Calculated properties

Compound & System & Method & Wiberg bond index of the Ga–N bond to the leaving group & IAO partial charge of the central Ga [e] & Leaving-nitrogen IAO charge [e] & Bond order (Wiberg) of the new Ga–F linkage \\
\hline
1st intermediate of Ga-N cleavage by aq. HF2⁻ (GaCl2(H2O)-NHGa(OH)2(H2O), cluster model for GaN) & 3 further explicit waters, etchant at 1 mol/L, a path on which the metal first binds the new group; at this point: with the bond whole and a new group other than water on the metal & ωB97M-V/SMD//B3LYP-D4 & 0.52 & 1.08 & -0.94 & 0.51 \\